Relaxed structures from a DFT study of these cases:
- interstitial I in TiSi2 (Fddd); I takes a site of Si and pushes that atom out
- a neutral Si vacancy in TiSi2 (Fddd)
- I trapped at a vacancy of Si in TiSi2 (Fddd)
- a neutral Ti vacancy in TiSi2 (Fddd)
- I trapped at a vacancy of Ti in TiSi2 (Fddd)
- I migration by the interstitial mechanism in TiSi2 (Fddd); at rest I takes a site of Si and pushes that atom out

They can include metastable forms, forms that only their symmetry keeps from distorting, and reference structures, such as a clean host or a free molecule. Many lattices were held, and may come from another functional. Learned potentials proposed many of the starting structures, and made any amorphous part.

A supercell (1 I, 64 Si and 32 Ti atoms), relaxed in r2SCAN:
97
Lattice="0 8.2339 8.5237 0 -8.2339 8.5237 9.5627 -8.2339 0" pbc="T T T"
Si 8.364 -8.973 2.123
Ti 8.357 -6.17 2.138
Si 5.978 -4.809 2.119
Si 3.585 -3.388 2.123
Ti 1.196 -2.063 2.123
Si 1.173 0.696 2.154
Si 9.51 -10.945 4.198
Si 4.848 -5.518 4.184
Ti 2.406 -4.138 4.217
Si 7.171 -9.567 4.261
Ti 4.801 -8.238 4.27
Ti 9.542 -8.239 4.253
Si 7.172 -6.914 4.261
Si 9.495 -5.518 4.34
Ti 7.172 -4.113 4.261
Si 4.772 -2.779 4.28
Si 2.404 -1.382 4.256
Si 2.375 1.33 4.263
Si 0.958 -3.666 6.13
Si 3.815 -4.725 6.195
Si 6.058 -0.69 6.307
Si 1.266 -0.552 6.276
Si 8.299 -13.133 6.391
Ti 8.385 -10.29 6.407
Si 5.979 -8.973 6.399
Si 3.607 -7.539 6.369
Si 8.357 -7.49 6.388
Ti 1.161 -6.245 6.371
Ti 5.986 -6.171 6.386
Si 8.364 -4.809 6.403
Si 6.038 -3.345 6.403
Ti 8.386 -2.063 6.38
Ti 3.594 -2.043 6.45
Si 3.619 0.756 6.382
Ti 1.208 2.074 6.405
Si 1.196 4.846 6.4
Si 1.449 -2.305 7.882
Si 5.029 -1.079 8.385
Si 9.469 -15.225 8.519
Si 7.143 -13.678 8.535
Ti 9.486 -12.386 8.524
Ti 4.776 -12.336 8.524
Si 7.127 -10.996 8.518
Si 4.767 -9.582 8.527
Ti 2.39 -8.206 8.523
Ti 7.145 -8.204 8.527
Si 4.874 -6.992 8.527
Si 9.557 -6.829 8.512
Si 7.201 -5.444 8.511
I 2.39 -5.321 8.524
Ti 4.857 -4.154 8.522
Si 7.215 -2.762 8.528
Ti 7.198 0.031 8.519
Ti 2.391 0.061 8.523
Si 4.786 1.407 8.535
Si 2.39 2.821 8.523
Ti 0.004 4.131 8.523
Si 2.39 5.458 8.523
Si 0.013 6.886 8.519
Si 9.313 -9.317 8.661
Si 3.334 -2.305 9.166
Si 8.305 -11.579 10.643
Si 8.358 -3.41 10.645
Ti 5.957 -2.056 10.639
Ti 1.187 -2.044 10.596
Ti 3.572 2.074 10.643
Si 1.185 3.409 10.644
Ti 5.957 -10.296 10.666
Si 3.576 -8.978 10.653
Si 8.286 -8.923 10.739
Si 5.988 -7.52 10.679
Ti 3.62 -6.246 10.677
Ti 8.365 -6.172 10.657
Si 6.044 -4.899 10.655
Si 5.986 0.745 10.659
Si 1.161 0.756 10.664
Si 3.514 -0.551 10.771
Si 0.965 -4.725 10.852
Si 3.822 -3.667 10.917
Si 7.172 -9.615 12.785
Ti 4.774 -8.233 12.775
Si 7.172 -6.901 12.785
Si 4.787 -5.476 12.803
Si 9.556 -5.476 12.767
Ti 2.374 -4.139 12.83
Ti 7.171 -4.122 12.785
Si 0.009 -2.779 12.767
Si 4.833 -2.711 12.848
Si 2.376 -1.382 12.791
Ti 0.006 0 12.795
Si 2.405 1.33 12.784
Si 8.356 -7.519 14.891
Ti 5.978 -6.173 14.913
Si 3.595 -4.825 14.926
Si 5.985 -3.411 14.925
Ti 3.584 -2.063 14.924
Si 1.204 -0.744 14.918

A supercell (1 I, 63 Si and 32 Ti atoms), relaxed in r2SCAN:
96
Lattice="0 8.2339 8.5237 0 -8.2339 8.5237 9.5627 -8.2339 0" pbc="T T T"
Ti 4.782 -4.119 0
Si 8.37 -8.978 2.131
Ti 8.336 -6.207 2.099
Si 5.977 -4.832 2.136
Si 3.588 -3.408 2.129
Ti 1.197 -2.068 2.129
Si 1.218 0.683 2.108
Si 7.056 -6.995 4.247
Si 7.174 -9.594 4.266
Si 4.776 -5.459 4.26
Ti 2.391 -4.115 4.261
Ti 7.168 -4.1 4.274
Si 0.001 -2.782 4.262
Si 4.766 -2.768 4.252
Si 2.39 -1.36 4.258
Ti 0 0.002 4.262
Ti 4.793 -0.01 4.267
Si 2.508 1.238 4.277
I 0 2.83 4.262
Si 8.364 -13.069 6.388
Ti 8.368 -10.302 6.396
Si 5.973 -8.96 6.396
Si 8.346 -7.55 6.416
Si 3.588 -7.515 6.385
Ti 1.191 -6.181 6.378
Ti 5.974 -6.172 6.401
Si 3.599 -4.819 6.375
Si 1.195 -3.407 6.392
Si 5.934 -3.352 6.386
Ti 3.586 -2.06 6.394
Ti 8.364 -2.054 6.398
Si 1.194 -0.744 6.393
Si 5.981 -0.712 6.404
Si 3.62 0.702 6.417
Ti 1.228 2.027 6.424
Si 1.215 4.898 6.421
Si 8.159 -4.732 6.589
Si 2.453 -5.519 8.446
Si 7.168 -13.689 8.515
Ti 9.554 -12.352 8.511
Si 7.158 -11.009 8.518
Si 4.782 -9.578 8.524
Si 9.557 -9.574 8.524
Ti 2.398 -8.241 8.516
Ti 7.166 -8.241 8.532
Si 0.011 -6.895 8.517
Si 4.782 -6.914 8.524
Si 9.554 -6.895 8.53
Ti 4.782 -4.115 8.524
Si 2.392 -2.774 8.521
Si 7.172 -2.774 8.527
Si 4.782 -1.334 8.524
Ti 2.386 0.001 8.517
Ti 7.178 0 8.531
Si 4.782 1.354 8.524
Si 2.396 2.779 8.532
Ti 0.01 4.116 8.536
Si 2.407 5.458 8.53
Si 0.008 6.894 8.524
Si 7.112 -5.518 8.601
Si 1.404 -4.732 10.458
Si 8.349 -11.57 10.627
Ti 3.59 -6.173 10.647
Si 3.583 -0.712 10.643
Si 1.201 0.717 10.649
Si 5.944 0.702 10.63
Ti 5.979 -10.29 10.658
Si 3.591 -8.96 10.652
Si 8.37 -8.944 10.663
Si 5.976 -7.515 10.662
Ti 8.373 -6.182 10.669
Si 5.965 -4.819 10.672
Si 3.63 -3.352 10.662
Si 8.37 -3.407 10.655
Ti 1.2 -2.054 10.651
Ti 5.978 -2.06 10.654
Ti 3.589 2.062 10.653
Si 1.2 3.399 10.659
Si 7.16 -9.548 12.794
Si 7.171 -6.885 12.793
Si 4.788 -5.459 12.787
Ti 2.396 -4.1 12.773
Ti 7.173 -4.115 12.787
Si 4.798 -2.768 12.796
Si 0.001 -2.585 12.786
Si 2.404 -1.314 12.778
Ti 0.001 0.048 12.786
Ti 4.772 -0.01 12.781
Si 2.393 1.349 12.779
Si 0.001 2.788 12.786
Si 8.363 -7.517 14.923
Ti 5.975 -6.172 14.919
Si 3.586 -4.832 14.911
Si 5.977 -3.408 14.918
Ti 3.586 -2.056 14.914
Si 1.195 -0.71 14.909

A supercell (1 I, 64 Si and 31 Ti atoms), relaxed in r2SCAN:
96
Lattice="0 8.2339 8.5237 0 -8.2339 8.5237 9.5627 -8.2339 0" pbc="T T T"
Ti 8.389 -6.139 2.131
Si 5.98 -4.839 2.143
Si 3.58 -3.42 2.143
Ti 1.171 -2.122 2.131
I 0.003 -0.014 3.604
Si 7.016 -6.733 4.242
Si 2.548 -1.529 4.239
Ti 4.808 -8.248 4.265
Si 4.773 -5.447 4.27
Si 9.545 -5.223 4.318
Ti 2.386 -4.173 4.269
Ti 7.173 -4.087 4.27
Si 0.012 -3.038 4.317
Si 4.787 -2.814 4.271
Ti 4.751 -0.01 4.264
Si 6.961 -9.752 4.388
Si 2.599 1.495 4.388
Si 8.381 -13.101 6.411
Ti 8.372 -10.34 6.424
Si 5.951 -8.925 6.447
Si 3.592 -7.511 6.374
Si 8.407 -7.548 6.42
Ti 1.213 -6.203 6.387
Ti 5.976 -6.194 6.412
Si 3.599 -4.862 6.396
Si 8.332 -4.868 6.411
Si 1.227 -3.39 6.41
Si 5.96 -3.396 6.396
Ti 3.582 -2.064 6.412
Ti 8.346 -2.056 6.387
Si 1.152 -0.712 6.423
Si 5.967 -0.748 6.374
Si 3.608 0.666 6.447
Ti 1.187 2.08 6.424
Si 1.178 4.841 6.411
Si 9.482 -15.15 8.442
Si 0.075 6.889 8.443
Si 7.172 -13.683 8.533
Si 7.168 -11.016 8.538
Si 4.774 -9.604 8.534
Ti 2.404 -8.265 8.46
Ti 7.171 -8.246 8.548
Si 4.782 -6.932 8.536
Si 9.555 -6.92 8.543
Si 7.173 -5.494 8.543
Si 2.409 -5.423 8.503
Ti 0 -4.114 8.524
Ti 4.78 -4.13 8.538
Ti 9.559 -4.147 8.524
Si 2.386 -2.766 8.543
Si 7.151 -2.835 8.504
Si 0.004 -1.34 8.543
Si 4.777 -1.328 8.536
Ti 2.388 -0.014 8.549
Ti 7.155 0.005 8.461
Si 4.786 1.344 8.535
Si 2.392 2.756 8.538
Ti 4.78 4.104 8.535
Si 2.387 5.423 8.533
Si 1.366 -7.122 10.332
Si 8.192 -1.131 10.335
Si 3.563 -8.943 10.629
Si 5.997 0.684 10.63
Si 8.363 -11.611 10.655
Ti 5.966 -10.305 10.661
Si 8.363 -8.956 10.665
Si 5.98 -7.537 10.669
Ti 3.606 -6.164 10.677
Ti 8.358 -6.213 10.669
Si 5.977 -4.869 10.668
Si 1.19 -4.746 10.687
Si 8.368 -3.511 10.686
Si 3.583 -3.39 10.668
Ti 5.954 -2.095 10.677
Ti 1.201 -2.046 10.669
Si 3.579 -0.723 10.67
Si 1.196 0.697 10.665
Ti 3.594 2.046 10.661
Si 1.195 3.351 10.655
Si 9.552 -10.972 12.793
Si 7.162 -9.581 12.778
Ti 9.561 -8.247 12.776
Si 7.153 -6.9 12.789
Si 4.81 -5.431 12.811
Ti 7.17 -4.167 12.812
Ti 2.389 -4.093 12.812
Si 4.749 -2.827 12.812
Si 2.405 -1.359 12.79
Si 2.397 1.322 12.778
Si 0.006 2.713 12.793
Si 8.349 -7.549 14.864
Ti 5.991 -6.184 14.936
Si 3.582 -4.854 14.934
Si 5.977 -3.405 14.934
Ti 3.568 -2.075 14.936
Si 1.209 -0.711 14.865

A supercell (1 I, 64 Si and 31 Ti atoms), relaxed in r2SCAN:
96
Lattice="0 8.2339 8.5237 0 -8.2339 8.5237 9.5627 -8.2339 0" pbc="T T T"
Ti 8.363 -6.127 2.088
Si 5.959 -4.83 2.132
Si 3.578 -3.407 2.133
Ti 1.184 -2.056 2.148
Si 8.27 -9.024 2.17
I 1.165 0.716 2.228
Si 7.107 -6.818 4.21
Si 9.56 -5.284 4.248
Ti 7.177 -4.109 4.248
Si 2.537 -1.457 4.235
Si 6.997 -9.694 4.347
Ti 4.81 -8.228 4.271
Si 4.784 -5.452 4.255
Ti 2.383 -4.136 4.264
Si 0.008 -2.986 4.282
Si 4.792 -2.805 4.263
Ti 4.775 0 4.269
Si 2.736 1.574 4.491
Si 9.295 -8.629 4.673
Si 8.366 -13.098 6.397
Ti 8.363 -10.317 6.398
Si 5.948 -8.938 6.437
Si 3.58 -7.516 6.384
Ti 1.21 -6.189 6.376
Ti 5.987 -6.19 6.382
Si 3.605 -4.85 6.386
Si 8.357 -4.844 6.383
Si 1.215 -3.424 6.417
Si 5.981 -3.396 6.39
Ti 3.584 -2.068 6.403
Ti 8.361 -2.057 6.382
Si 5.991 -0.744 6.389
Ti 1.162 2.039 6.383
Si 1.185 4.841 6.397
Si 8.309 -7.423 6.482
Si 1.266 -0.801 6.453
Si 3.65 0.63 6.488
Si 9.42 -15.083 8.352
Si 7.134 -13.66 8.517
Ti 9.555 -12.369 8.526
Si 7.17 -11.016 8.518
Si 4.802 -9.608 8.505
Si 9.547 -9.575 8.536
Ti 2.402 -8.234 8.508
Ti 7.164 -8.241 8.549
Si 4.784 -6.902 8.526
Si 7.176 -5.457 8.522
Si 2.407 -5.415 8.493
Ti 4.787 -4.116 8.523
Ti 9.56 -4.13 8.52
Si 2.391 -2.775 8.542
Si 7.174 -2.778 8.519
Si 4.785 -1.328 8.532
Si 9.54 -1.342 8.501
Ti 7.174 0.003 8.517
Si 0.003 1.315 8.548
Si 4.788 1.36 8.537
Si 2.376 2.764 8.511
Ti 4.769 4.106 8.519
Si 2.377 5.443 8.531
Ti 2.382 -0.007 8.551
Si 8.364 -11.594 10.641
Ti 5.988 -10.302 10.648
Si 3.714 -9.019 10.613
Si 6 -4.83 10.634
Si 1.228 -4.647 10.631
Si 5.958 0.718 10.639
Ti 3.576 2.069 10.649
Si 1.187 3.379 10.648
Si 8.366 -8.942 10.663
Si 5.989 -7.505 10.662
Ti 3.593 -6.165 10.654
Ti 8.363 -6.179 10.658
Si 3.606 -3.361 10.655
Si 8.368 -3.382 10.65
Ti 5.981 -2.054 10.665
Ti 1.207 -2.005 10.661
Si 3.587 -0.712 10.675
Si 1.202 0.728 10.669
Si 7.172 -9.582 12.775
Si 7.165 -6.884 12.776
Si 4.856 -5.385 12.758
Ti 2.389 -4.093 12.78
Ti 7.179 -4.125 12.79
Si 0.003 -2.77 12.775
Si 4.758 -2.793 12.795
Si 2.397 -1.338 12.8
Ti 0.007 -0.009 12.777
Si 2.402 1.344 12.779
Si 0 2.736 12.785
Si 8.319 -7.566 14.854
Ti 5.974 -6.176 14.914
Si 3.57 -4.835 14.917
Si 5.969 -3.4 14.919
Ti 3.575 -2.07 14.927
Si 1.19 -0.72 14.912
